Calculated properties

GeSiO$_4$ (space group Cmmm, No. 65), -2.4% uniaxial strain along [100] | HSE03 | theoretical VBM–CBM gap: 4.5 eV
Co$_5$Pd (space group R32, No. 155) | SevenNet-0 (machine-learned potential) | formation enthalpy: 0.0 eV/atom
rutile tin dioxide, +1% biaxial strain in the (001) plane | DFT-LDA (remark: doubtful) | lowest zone-center optical phonon frequency (negative if imaginary): 111.8 cm-1
Cr$_2$PbGeI$_2$, atomically thin sheet, +1% biaxial strain in its plane | DFT (PBE) (remark: doubtful) | WF: 4.5 eV
AuBiNb$_2$O$_6$ (space group Pmm2, No. 25), -3% biaxial strain in the (100) plane | DFT (PBEsol) | largest Au–ligand distance in the first coordination shell: 3.173 Å | relative change in the (100) interplanar spacing: 2.221 %
2H-gold, +0.8% biaxial strain in the (11-20) plane | PET-OMat-S (machine-learned potential) | strain energy E$_s$: 0.443 meV/atom | average in-plane stress (tensile positive): 0.504 GPa
Hf$_3$Si$_3$N$_8$ (space group P$\bar{6}$, No. 174) | DFT (PBEsol) | electron band mass: 0.43 mₑ
SnReSe4 (space group P-6m2), +1.2% shear strain between [11-20] and [1-100] | r2SCAN+rVV10 | mean density of states in a window of roughly ±0.2 eV centred on E$_F$: 0.451 states/eV per atom